Simulation summary

cubic TiGaRuIr (space group F-43m, cubic) (superlattice with 1/1 periodicity) was studied in HSE06 (remark: doubtful: it includes the strain energy of another functional's geometry), where its formation energy from the elements equals -1.06 eV/atom. Within PBEsol+DMFT, orthorhombic W2HfVS8 (space group Pmm2, orthorhombic) (superlattice with 1/1 periodicity) is found to have a maximum long-time d-shell magnetic moment in the paramagnetic phase of 0.302 μ_B, a largest instantaneous d-shell moment m_inst of 1.811 μ_B and a quasiparticle mass enhancement of 1.114. orthorhombic Ti2In (space group Cmcm, orthorhombic) was studied in PET-OMat-S (machine-learned potential), where its isotropic shear modulus μ (Hill approximation) equals 40.80 GPa, its Hill-averaged Young's modulus equals 107.7 GPa, its ω_max(Γ) of the simulation cell equals 252.9 cm^-1, its Poisson's ratio (Hill) equals 0.320, its longitudinal wave velocity of the polycrystalline aggregate equals 4.960 km s⁻¹ and its transverse wave speed cT in a polycrystalline solid equals 2.553 km s⁻¹. Within PBEsol, tetragonal Ta4V2FeRu (space group P4/mmm, tetragonal) (superlattice with 1/1 periodicity) is found to have a magnetic moment per atom of 0.03 μB/atom. monoclinic Fe3Co3Pt2 (space group P21/m, monoclinic) (superlattice with 2/2 periodicity) was studied in PBEsol, where its density of states within about 0.4 eV of the Fermi energy equals 1.124 states/eV per atom, its spin polarization P close to the Fermi level equals -31.81 % and its largest single-site spin moment (m_max) equals 2.589 μ_B. tetragonal GdLuTi4Ir4 (space group P4/nmm, tetragonal) (superlattice with 2/2 periodicity) was studied in r2SCAN, where its magnetic moment per atom equals 0.80 μB/atom. AlInSe2 (space group P4/mmm) (1 + 1 superlattice) was studied in PBEsol, where its cell volume per atom equals 22.3 Å3/atom. Within PBEsol, rhombohedral Rh2PtTi4 (space group R-3m, rhombohedral) is found to have a density of states within about 0.4 eV of the Fermi energy of 1.104 states/eV per atom, an isotropic shear modulus μ (Hill approximation) of 42.56 GPa, a Hill-averaged Young's modulus of 117.7 GPa, a C11 of 253.8 GPa, a C12 of 164.5 GPa and a C13 of 120.4 GPa.